Simulation summary

compound & symmetry & method & lattice parameter along the a axis [Å] & unit-cell edge length c [Å] & experimental value \\
\hline
MoSi2-type Ti₂Zn & I4/mmm, tetragonal & DFT (r2SCAN) & 3.022 & 10.562 & a = 3.036, c = 10.678 Å (C11_b (MoSi2 type)) \\